First-principles data

With r2SCAN+rVV10, we obtain for the 155Gd Mössbauer spectrum of TlGdSe2 (R-3m) a Gd Mössbauer isomer shift with respect to a source in SmPd3 of 0.52 mm/s, a Gd Mössbauer quadrupole coupling constant e²qQ of 0.98 mm/s, an EFG V_zz (Gd) of 2.22 ×10²¹ V/m² and a Gd-site field-gradient asymmetry parameter of 0.06.